First-principles data

crystal  space group  functional  calculated energy gap [eV]
HgCdTe₂  P3m1, #156  HSE06 hybrid DFT  0.00